Relaxed structures from a DFT study of a Ge vacancy near the interface of Al2O3 on Ge(001)

They can include metastable forms and reference structures, such as a clean host or a free molecule. Learned potentials proposed many of the starting structures, and made any amorphous part.

A periodic cell (Al52Ge95H4O90, charge -2), relaxed in r2SCAN:
241
Lattice="11.3521 0 0 0 11.3521 0 0.9681 0.4424 29.8057" pbc="T T T"
O 8.527 8.776 0.069
Ge 5.036 10.595 0.444
Ge 2.074 1.971 0.511
Ge 4.409 4.245 0.476
Ge 7.502 1.437 0.703
Ge 10.605 4.899 0.743
Ge 1.086 6.561 0.815
Ge 7.47 7.473 0.836
Ge 9.889 9.733 0.874
Ge 3.364 0.346 1.899
Ge 0.312 3.046 1.911
Ge 5.994 2.959 1.917
Ge 3.092 5.759 1.954
Ge 5.845 8.823 1.993
Ge 8.858 5.88 2.105
Ge 0.254 8.497 2.074
Ge 8.792 0.082 2.206
Ge 1.769 10.149 3.23
Ge 4.48 7.276 3.34
Ge 10.308 1.574 3.395
Ge 7.353 4.434 3.376
Ge 4.654 1.624 3.506
Ge 1.776 4.32 3.46
Ge 10.202 7.255 3.627
Ge 7.351 10.021 3.556
Ge 0.381 0.16 4.795
Ge 8.825 2.998 4.785
Ge 5.949 5.88 4.791
Ge 3.101 8.709 4.772
Ge 6 0.157 4.922
Ge 3.182 2.979 4.916
Ge 0.333 5.765 4.871
Ge 8.785 8.666 4.987
Ge 1.712 7.266 6.237
Ge 1.763 1.544 6.298
Ge 7.443 1.596 6.278
Ge 10.239 4.38 6.267
Ge 4.574 4.468 6.276
Ge 7.359 7.22 6.322
Ge 4.539 10.076 6.259
Ge 10.26 10.13 6.265
Ge 3.169 0.131 7.713
Ge 8.848 0.179 7.715
Ge 0.312 2.978 7.693
Ge 6.01 3.03 7.67
Ge 8.818 5.794 7.694
Ge 3.148 5.887 7.693
Ge 0.284 8.659 7.665
Ge 5.954 8.675 7.71
Ge 4.616 1.586 9.093
Ge 10.257 1.59 9.136
Ge 1.736 4.427 9.107
Ge 7.415 4.409 9.133
Ge 10.217 7.236 9.114
Ge 1.712 10.057 9.064
Ge 7.386 10.102 9.129
Ge 4.552 7.286 9.151
Ge 0.384 0.169 10.492
Ge 3.177 2.982 10.513
Ge 5.971 5.83 10.525
Ge 3.126 8.734 10.549
Ge 8.805 8.669 10.549
Ge 5.978 0.174 10.598
Ge 8.791 2.947 10.559
Ge 11.666 5.835 10.557
Ge 4.686 4.312 11.941
Ge 10.263 4.33 11.924
Ge 10.317 10.097 11.872
Ge 1.943 1.389 11.953
Ge 1.723 7.302 11.973
Ge 7.309 7.291 11.97
Ge 4.24 10.394 12.003
Ge 7.388 1.611 12.072
Ge 3.183 5.749 13.206
Ge 5.715 8.832 13.334
Ge 8.95 11.481 13.323
Ge 11.728 2.828 13.377
Ge 8.811 5.782 13.35
Ge 11.729 8.832 13.421
Ge 5.752 2.745 13.601
Ge 10.23 7.308 14.627
Ge 7.362 10.121 14.605
Ge 7.448 4.225 14.721
Ge 1.874 4.276 14.654
Ge 4.439 7.204 14.73
Ge 2.025 10.286 14.737
Ge 10.389 1.422 14.957
Ge 11.746 5.82 15.775
Ge 6.274 6.021 15.897
Ge 3.084 2.445 16.005
Ge 8.575 8.51 15.976
Ge 8.492 2.439 16.123
Ge 2.683 8.346 16.121
Ge 6.94 0.494 16.234
Ge 0.708 11.587 16.56
O 7.423 7.211 16.671
O 1.415 7.002 16.84
H 10.985 5.108 16.92
O 1.609 1.841 17.116
O 9.168 9.286 17.398
H 7.836 11.31 17.377
Ge 4.972 1.258 17.496
O 3.268 3.668 17.487
O 3.496 9.046 17.492
O 5.863 3.026 17.64
O 5.696 5.812 17.644
O 8.714 2.613 17.962
O 11.638 10.924 18.116
Al 4.791 4.337 18.151
O 6.435 9.143 18.198
Al 1.761 3.136 18.486
Al 6.584 7.315 18.476
Al 0.941 6.723 18.577
Al 4.73 9.104 18.65
Al 7.097 2.491 18.904
O 1.656 5.094 18.872
O 11.388 3.06 18.998
Al 8.378 9.283 18.976
O 5.904 1.137 19.169
O 10.709 6.164 19.349
O 1.261 8.252 19.262
O 8.093 7.509 19.396
Al 11.684 9.707 19.392
Al 9.874 2.221 19.522
O 5.033 7.619 19.551
O 4.416 4.692 19.8
O 10.052 9.094 19.868
O 4.449 10.358 19.887
O 8.192 1.735 20.133
O 6.897 3.79 20.09
Al 11.167 4.551 20.065
O 7.742 10.533 20.077
O 2.496 2.967 20.167
Al 6.075 11.109 20.205
Al 2.704 4.856 20.335
Al 9.754 7.371 20.338
O 10.3 0.672 20.578
O 9.717 3.711 20.671
O 1.366 10.645 20.698
O 2.968 6.489 21.107
Al 3.097 10.445 21.067
Al 5.638 4.415 21.157
Al 4.505 7.46 21.243
O 1.05 4.889 21.323
Al 8.589 11.658 21.291
Al 8.163 3.188 21.369
Al 11.65 0.401 21.645
O 5.628 6.114 21.692
O 11.159 7.314 21.739
Al 2.703 2.377 21.843
O 8.755 6.951 21.838
Al 1.389 6.547 21.931
O 6.215 11.474 21.943
O 3.437 0.635 21.986
O 4.536 3.306 22.045
O 3.519 8.96 21.984
O 6.254 8.495 22.116
O 0.969 1.869 22.309
Al 7.055 6.939 22.303
O 8.583 1.737 22.448
O 7.252 4.272 22.445
O 8.501 10.364 22.677
Al 4.891 0.585 23.035
Al 10.02 7.087 23.068
Al 6.767 9.862 23.101
O 11.272 10.877 23.155
O 2.56 3.235 23.482
O 1.723 6.668 23.595
Al 3.853 9.057 23.745
Al 4.278 3.462 23.8
O 5.103 10.372 23.856
Al 0.876 2.679 24.025
O 7.363 6.455 23.994
Al 9.751 10.26 23.975
Al 8.801 1.859 24.149
Al 7.102 4.587 24.161
O 9.989 8.456 24.177
O 4.826 1.825 24.28
O 10.364 5.782 24.253
O 10.261 2.874 24.367
O 4.433 7.598 24.39
O 5.277 4.769 24.542
O 7.351 2.75 24.637
O 2.581 10.008 24.623
Al 1.041 10.907 24.558
Al 12.114 5.91 24.73
O 7.141 9.141 24.841
O 1.304 1.229 25.046
O 9.017 11.624 24.954
O 0.843 4.216 25.169
Al 9.925 4.364 25.375
Al 4.902 6.345 25.442
Al 7.637 7.492 25.388
O 11.204 10.067 25.58
O 8.154 4.705 25.712
Al 10.712 8.255 25.943
Al 5.171 1.481 26.029
O 12.014 6.976 26.142
O 6.574 0.394 26.165
Al 6.424 9.993 26.279
O 3.722 0.577 26.423
Al 7.296 3.234 26.382
O 9.04 7.657 26.424
Al 3.249 10.139 26.352
O 6.336 6.898 26.48
O 2.763 3.093 26.629
Al 2.127 1.436 26.749
O 3.773 5.878 26.721
Al 8.398 11.711 26.708
O 5.623 2.99 26.823
Al 0.912 3.822 26.949
O 2.763 8.499 26.948
O 8.466 2.15 27.038
O 10.447 4.02 27.033
O 4.881 9.605 26.953
O 1.702 10.964 27.215
Al 2.147 6.825 27.267
O 7.927 9.988 27.317
Al 11.273 10.574 27.434
O 11.951 2.157 27.501
O 9.999 11.749 27.536
Al 3.479 4.333 27.595
O 10.722 8.909 27.658
Al 10.145 2.267 27.787
O 1.778 5.075 27.846
Al 8.987 8.693 27.961
Al 6.403 6.833 28.285
Al 3.879 8.61 28.427
O 6.262 5.192 28.866
O 8.001 7.482 28.903
H 5.559 10.548 28.897
O 2.641 1.363 28.97
O 2.543 7.326 28.965
Al 2.141 11.049 28.99
O 5.245 7.79 29.066
H 11 5.082 29.169
O 3.968 3.782 29.346
O 11.773 10.814 29.294
O 3.296 9.92 29.439
O 9.678 2.576 29.472
O 7.345 0.755 29.682

A periodic cell (Al52Ge95H4O90, charge -3, net moment 1 μB), relaxed in r2SCAN:
241
Lattice="11.3521 0 0 0 11.3521 0 0.9681 0.4424 29.8057" pbc="T T T"
O 8.527 8.769 0.087
Ge 4.424 4.237 0.444
Ge 2.148 2 0.495
Ge 5.055 10.542 0.468
Ge 7.492 1.405 0.717
Ge 10.613 4.842 0.771
Ge 1.083 6.522 0.819
Ge 7.481 7.447 0.846
Ge 9.899 9.714 0.892
Ge 3.324 0.264 1.862
Ge 5.964 2.912 1.919
Ge 0.325 2.97 1.901
Ge 3.098 5.71 1.953
Ge 5.854 8.77 2.027
Ge 8.853 5.822 2.108
Ge 0.252 8.451 2.086
Ge 8.792 0.05 2.224
Ge 1.785 10.062 3.266
Ge 10.317 1.527 3.414
Ge 7.352 4.365 3.381
Ge 4.487 7.206 3.364
Ge 4.623 1.531 3.48
Ge 1.774 4.257 3.455
Ge 10.204 7.198 3.63
Ge 7.364 9.97 3.575
Ge 0.374 0.08 4.801
Ge 8.81 2.921 4.803
Ge 5.951 5.796 4.806
Ge 3.09 8.598 4.809
Ge 5.975 0.085 4.919
Ge 3.169 2.887 4.903
Ge 0.334 5.699 4.872
Ge 8.796 8.605 5
Ge 1.749 1.459 6.309
Ge 7.414 1.515 6.288
Ge 4.576 4.349 6.268
Ge 10.245 4.306 6.268
Ge 7.372 7.149 6.325
Ge 1.729 7.154 6.282
Ge 4.538 9.981 6.27
Ge 10.265 10.065 6.293
Ge 0.308 2.898 7.704
Ge 5.983 2.924 7.698
Ge 3.154 5.719 7.703
Ge 8.828 5.715 7.692
Ge 0.304 8.584 7.671
Ge 5.964 8.588 7.718
Ge 3.17 11.397 7.717
Ge 8.807 11.451 7.721
Ge 4.596 1.475 9.142
Ge 10.212 1.523 9.126
Ge 7.417 4.313 9.126
Ge 4.582 7.125 9.114
Ge 10.252 7.147 9.099
Ge 1.737 9.973 9.087
Ge 1.778 4.274 9.161
Ge 7.371 10.025 9.165
Ge 11.687 11.457 10.429
Ge 0.35 5.734 10.518
Ge 6.017 5.725 10.544
Ge 3.168 8.548 10.477
Ge 8.822 8.565 10.506
Ge 3.167 2.804 10.626
Ge 8.781 2.911 10.586
Ge 5.944 11.428 10.652
Ge 10.322 10.004 11.797
Ge 10.269 4.334 11.93
Ge 1.768 7.17 11.935
Ge 1.746 1.309 12.028
Ge 4.647 4.274 11.992
Ge 7.386 7.194 11.973
Ge 4.342 10.052 11.996
Ge 7.415 1.497 12.111
Ge 0.657 8.956 13.242
Ge 11.595 2.774 13.317
Ge 3.266 5.759 13.311
Ge 9.003 5.896 13.338
Ge 5.837 8.613 13.287
Ge 9.043 11.417 13.303
Ge 6.134 3.066 13.601
Ge 2.571 10.864 13.654
Ge 1.75 4.266 14.54
Ge 7.424 10.037 14.508
Ge 10.448 7.482 14.604
Ge 10.652 1.129 14.946
Ge 7.832 4.328 14.875
Ge 4.508 7.236 14.87
Ge 11.734 5.83 15.829
Ge 5.341 2.151 15.882
Ge 6.429 6.047 15.936
Ge 8.671 8.579 15.99
Ge 7.003 0.467 16.081
Ge 8.771 2.272 16.101
Ge 2.976 2.809 16.124
Ge 2.514 8.536 16.104
O 7.564 7.263 16.679
H 10.842 5.059 16.831
Ge 1.253 11.378 16.812
O 1.362 6.908 16.943
O 1.804 1.971 17.274
O 5.966 3.223 17.349
O 9.107 9.493 17.397
O 3.322 3.899 17.542
O 3.44 9.155 17.467
H 7.073 11.394 17.532
O 5.812 5.896 17.693
O 8.742 2.492 17.934
O 6.383 9.166 18.139
Al 4.907 4.426 18.19
O 11.715 10.952 18.253
Al 6.56 7.398 18.504
Al 1.771 3.23 18.61
Al 4.686 9.185 18.631
Al 0.915 6.735 18.651
Al 7.01 2.445 18.807
O 1.608 5.104 18.975
Al 8.351 9.364 18.984
O 5.762 1.279 19.099
O 11.384 3.076 19.054
O 1.25 8.257 19.349
O 10.669 6.191 19.385
O 8.073 7.597 19.41
Al 9.849 2.232 19.522
Al 11.684 9.718 19.5
O 4.987 7.699 19.55
O 4.403 4.758 19.81
O 10.022 9.142 19.888
O 4.405 10.418 19.889
O 6.829 3.824 19.968
O 7.657 10.614 20.032
O 8.141 1.779 20.111
Al 11.146 4.58 20.115
Al 5.989 11.305 20.128
O 2.501 3.033 20.242
Al 9.721 7.42 20.349
Al 2.712 4.905 20.413
O 10.255 0.703 20.598
O 9.67 3.745 20.659
O 1.342 10.666 20.788
Al 5.632 4.448 21.14
Al 3.089 10.493 21.091
O 2.963 6.534 21.159
Al 8.511 0.347 21.276
Al 8.107 3.206 21.305
Al 4.504 7.526 21.252
O 1.014 4.947 21.392
Al 11.607 0.449 21.672
O 5.626 6.156 21.665
O 8.736 6.982 21.838
O 11.136 7.383 21.755
Al 2.694 2.409 21.889
O 6.197 11.537 21.916
O 3.423 0.683 22.01
Al 1.369 6.617 21.957
O 3.503 9.006 22.001
O 4.51 3.371 22.058
O 6.221 8.526 22.109
O 0.949 1.91 22.329
Al 7.034 6.982 22.294
O 8.543 1.778 22.428
O 7.191 4.28 22.388
O 8.465 10.394 22.654
Al 4.893 0.635 23.029
Al 9.997 7.13 23.073
Al 6.734 9.902 23.074
O 11.232 10.926 23.18
O 2.545 3.267 23.517
O 1.695 6.746 23.622
Al 4.266 3.504 23.815
Al 3.835 9.104 23.757
O 5.094 10.417 23.844
Al 0.855 2.712 24.043
O 7.354 6.478 23.975
Al 9.708 10.295 23.962
Al 8.784 1.892 24.125
Al 7.085 4.612 24.125
O 10.341 5.822 24.248
O 9.953 8.499 24.18
O 4.82 1.866 24.279
O 10.243 2.903 24.357
O 4.428 7.642 24.383
O 5.269 4.812 24.536
O 7.34 2.791 24.61
O 2.564 10.053 24.634
Al 1.015 10.946 24.577
Al 12.086 5.956 24.736
O 7.123 9.166 24.824
O 8.991 11.658 24.94
O 1.278 1.266 25.069
O 12.153 4.258 25.171
Al 9.913 4.393 25.366
Al 4.887 6.387 25.437
Al 7.624 7.517 25.377
O 11.192 10.093 25.597
O 8.142 4.738 25.685
Al 10.686 8.299 25.949
Al 5.16 1.509 26.026
O 11.978 7.017 26.148
O 6.56 0.418 26.155
Al 6.409 10.018 26.266
O 3.708 0.615 26.426
Al 7.289 3.269 26.361
O 9.02 7.688 26.423
Al 3.229 10.18 26.366
O 6.326 6.92 26.471
O 2.731 3.138 26.617
O 3.739 5.926 26.696
Al 8.382 11.738 26.701
Al 2.117 1.477 26.784
O 5.622 3.018 26.8
O 4.864 9.627 26.933
O 8.449 2.178 27.022
Al 0.879 3.856 26.952
O 10.414 4.044 27.03
O 2.733 8.537 26.954
O 1.688 11.003 27.23
Al 2.11 6.869 27.267
O 7.913 10.015 27.304
O 9.985 0.424 27.53
O 11.929 2.196 27.52
Al 11.263 10.601 27.452
Al 3.437 4.391 27.573
O 10.7 8.94 27.669
Al 10.121 2.291 27.793
O 1.741 5.123 27.825
Al 8.967 8.722 27.969
Al 6.403 6.844 28.28
Al 3.852 8.625 28.429
O 2.647 1.406 28.941
O 6.34 5.21 28.882
O 7.985 7.513 28.902
H 5.628 10.436 28.928
O 2.51 7.352 28.969
O 5.209 7.773 29.04
Al 2.137 11.094 29.009
H 11.007 5.039 29.195
O 3.987 3.862 29.259
O 11.768 10.832 29.312
O 3.291 9.95 29.426
O 9.647 2.571 29.479
O 7.361 0.703 29.687

A periodic cell (Al52Ge95H4O90, charge -3, net moment 1 μB), relaxed in r2SCAN:
241
Lattice="11.3521 0 0 0 11.3521 0 0.9681 0.4424 29.8057" pbc="T T T"
O 8.52 8.781 0.066
Ge 2.068 1.977 0.514
Ge 4.404 4.251 0.48
Ge 5.037 10.599 0.454
Ge 7.496 1.443 0.71
Ge 10.6 4.904 0.755
Ge 1.081 6.565 0.822
Ge 7.465 7.477 0.843
Ge 9.883 9.736 0.88
Ge 3.359 0.349 1.9
Ge 0.306 3.048 1.92
Ge 5.988 2.965 1.923
Ge 3.087 5.763 1.962
Ge 5.844 8.828 2.006
Ge 8.852 5.885 2.115
Ge 0.248 8.501 2.081
Ge 8.787 0.087 2.213
Ge 1.765 10.155 3.236
Ge 10.301 1.578 3.408
Ge 7.346 4.438 3.387
Ge 4.476 7.279 3.353
Ge 4.648 1.625 3.511
Ge 1.77 4.324 3.47
Ge 10.198 7.259 3.638
Ge 7.351 10.025 3.57
Ge 0.379 0.164 4.803
Ge 8.815 3.001 4.8
Ge 5.942 5.879 4.806
Ge 3.095 8.714 4.781
Ge 5.992 0.159 4.931
Ge 3.176 2.977 4.923
Ge 0.329 5.771 4.884
Ge 8.786 8.671 5.003
Ge 1.757 1.547 6.312
Ge 7.43 1.597 6.294
Ge 10.234 4.382 6.28
Ge 4.564 4.462 6.287
Ge 7.354 7.223 6.334
Ge 1.709 7.275 6.253
Ge 4.534 10.078 6.272
Ge 10.265 10.137 6.278
Ge 3.163 0.132 7.726
Ge 8.849 0.185 7.719
Ge 0.305 2.981 7.707
Ge 5.987 3.02 7.693
Ge 8.812 5.796 7.704
Ge 3.14 5.882 7.698
Ge 0.291 8.676 7.689
Ge 5.952 8.676 7.723
Ge 4.596 1.574 9.133
Ge 1.738 4.424 9.123
Ge 7.405 4.404 9.138
Ge 10.218 7.242 9.122
Ge 1.719 10.071 9.105
Ge 7.391 10.111 9.133
Ge 10.257 1.584 9.151
Ge 4.54 7.282 9.155
Ge 0.392 0.201 10.523
Ge 3.129 2.956 10.547
Ge 5.962 5.826 10.523
Ge 8.785 2.954 10.559
Ge 11.661 5.842 10.56
Ge 3.159 8.744 10.567
Ge 8.803 8.669 10.552
Ge 5.974 11.497 10.61
Ge 4.667 4.306 11.931
Ge 10.231 4.363 11.931
Ge 10.315 10.104 11.871
Ge 1.729 7.311 11.969
Ge 7.312 7.28 11.973
Ge 1.913 1.393 12.069
Ge 7.381 1.607 12.067
Ge 4.267 10.377 12.068
Ge 3.177 5.748 13.206
Ge 11.666 2.87 13.345
Ge 8.794 5.797 13.34
Ge 5.75 8.791 13.301
Ge 8.944 11.484 13.328
Ge 11.732 8.842 13.418
Ge 5.742 2.749 13.591
Ge 1.844 4.276 14.636
Ge 10.226 7.315 14.619
Ge 7.353 10.115 14.6
Ge 7.438 4.227 14.72
Ge 4.448 7.2 14.722
Ge 2.025 10.311 14.731
Ge 10.376 1.44 14.958
Ge 11.747 5.834 15.771
Ge 6.267 6.019 15.894
Ge 3.069 2.467 15.989
Ge 8.574 8.519 15.971
Ge 8.47 2.433 16.112
Ge 2.696 8.364 16.099
Ge 6.898 0.497 16.221
Ge 0.7 0.249 16.548
O 7.413 7.219 16.674
O 1.416 7.017 16.838
H 10.984 5.131 16.921
O 1.595 1.863 17.11
O 9.166 9.284 17.403
H 7.796 11.314 17.367
Ge 4.934 1.258 17.503
O 3.253 3.694 17.48
O 3.502 9.049 17.487
O 5.843 3.026 17.646
O 5.697 5.813 17.651
O 8.701 2.611 17.963
Al 4.78 4.344 18.145
O 11.627 10.945 18.116
O 6.439 9.152 18.213
Al 1.752 3.143 18.473
Al 6.585 7.317 18.465
Al 0.931 6.739 18.564
Al 4.729 9.11 18.647
Al 7.083 2.491 18.898
O 1.637 5.106 18.877
O 11.38 3.069 18.996
Al 8.365 9.291 18.97
O 5.898 1.141 19.178
O 10.701 6.178 19.349
O 1.25 8.264 19.265
O 8.086 7.515 19.401
Al 11.672 9.721 19.38
Al 9.861 2.232 19.506
O 5.028 7.624 19.549
O 4.404 4.699 19.798
O 10.043 9.106 19.871
O 4.447 10.358 19.893
O 8.185 1.743 20.136
O 6.889 3.794 20.089
Al 11.163 4.563 20.055
O 7.74 10.54 20.083
O 2.486 2.976 20.165
Al 6.072 11.112 20.203
Al 2.692 4.863 20.329
Al 9.745 7.384 20.334
O 10.295 0.684 20.579
O 9.71 3.724 20.664
O 1.361 10.653 20.698
Al 5.628 4.422 21.146
O 2.96 6.495 21.107
Al 3.09 10.449 21.062
Al 4.497 7.464 21.236
Al 8.587 0.316 21.287
O 1.039 4.896 21.326
Al 8.159 3.197 21.361
Al 11.645 0.409 21.641
O 5.62 6.118 21.693
O 11.154 7.326 21.743
Al 2.698 2.384 21.837
O 8.751 6.959 21.839
Al 1.381 6.554 21.929
O 6.21 11.473 21.946
O 3.431 0.641 21.985
O 4.537 3.309 22.043
O 3.512 8.965 21.985
O 6.25 8.499 22.119
O 0.966 1.875 22.311
Al 7.049 6.943 22.3
O 8.578 1.746 22.448
O 7.254 4.283 22.444
O 8.498 10.373 22.679
Al 4.885 0.589 23.033
Al 10.015 7.096 23.066
Al 6.762 9.871 23.097
O 11.268 10.886 23.156
O 2.558 3.241 23.479
O 1.717 6.675 23.593
Al 3.848 9.062 23.745
Al 4.277 3.466 23.796
O 5.096 10.377 23.857
Al 0.875 2.686 24.023
O 7.356 6.463 23.994
Al 9.747 10.269 23.975
Al 8.796 1.866 24.147
Al 7.097 4.595 24.158
O 9.984 8.464 24.178
O 4.822 1.829 24.278
O 10.358 5.79 24.253
O 10.257 2.882 24.367
O 4.425 7.604 24.394
O 5.272 4.775 24.542
O 7.345 2.758 24.635
O 2.575 10.015 24.624
Al 1.037 10.916 24.559
Al 12.108 5.918 24.729
O 7.136 9.148 24.841
O 1.301 1.238 25.049
O 9.013 11.632 24.955
O 0.84 4.223 25.166
Al 9.918 4.371 25.372
Al 4.896 6.35 25.444
Al 7.63 7.499 25.388
O 11.198 10.075 25.58
O 8.148 4.712 25.71
Al 10.704 8.263 25.943
Al 5.166 1.486 26.027
O 12.006 6.985 26.14
O 6.569 0.399 26.164
Al 6.419 9.999 26.279
O 3.716 0.585 26.424
Al 7.291 3.24 26.379
O 9.033 7.664 26.424
Al 3.243 10.147 26.353
O 6.331 6.902 26.479
O 2.756 3.102 26.633
O 3.765 5.884 26.721
Al 8.393 11.717 26.709
Al 2.123 1.444 26.758
O 5.62 2.993 26.82
Al 0.904 3.83 26.948
O 2.755 8.506 26.948
O 4.875 9.61 26.946
O 8.461 2.157 27.034
O 10.44 4.028 27.029
O 1.696 10.972 27.216
Al 2.137 6.833 27.27
O 7.923 9.995 27.316
Al 11.268 10.58 27.438
O 11.942 2.166 27.5
O 9.993 11.756 27.536
Al 3.467 4.343 27.602
O 10.716 8.915 27.657
Al 10.137 2.274 27.79
O 1.766 5.086 27.842
Al 8.981 8.699 27.968
Al 6.399 6.836 28.287
Al 3.869 8.614 28.429
O 6.255 5.196 28.865
O 7.994 7.487 28.904
H 5.563 10.545 28.908
O 2.631 1.371 28.966
O 2.536 7.332 28.966
Al 2.134 11.057 28.994
O 5.237 7.795 29.059
H 11 5.094 29.178
O 3.958 3.792 29.343
O 11.766 10.818 29.294
O 3.292 9.928 29.431
O 9.668 2.583 29.47
O 7.342 0.762 29.68
